Simulation summary

[r2SCAN+U+rVV10] Sr2VO3Cl (P4/nmm): energy of formation = -2.91 eV per atom
[r2SCAN] Hg10Te9 (R3m): energy of formation = -0.14 eV per atom
[r2SCAN] Fe2O(PO4) (I4_1md): energy of formation = -2.00 eV per atom
[PBE] ErMg2 Laves phase: energy of formation = -0.06 eV per atom
[r2SCAN] LaMnSi3 (I4mm): energy of formation = -0.41 eV per atom
[r2SCAN+U] VClF2 (Cc): energy of formation = -2.56 eV per atom
[PBE] Zr2V3Co (P6_3/mmc): energy of formation = -0.14 eV per atom
[r2SCAN+rVV10] RaSi2O3S2 (Cmc2_1): energy of formation = -2.42 eV per atom
[r2SCAN+rVV10] NaBaAg2Te4 (P4mm): energy of formation = -0.80 eV per atom
[r2SCAN+rVV10] Na2GeTeO6 (R3): energy of formation = -1.74 eV per atom
[r2SCAN] Co2FeSe4 (C2/m): energy of formation = -0.30 eV per atom
[r2SCAN] Na2VO2 (P-3m1): energy of formation = -1.84 eV per atom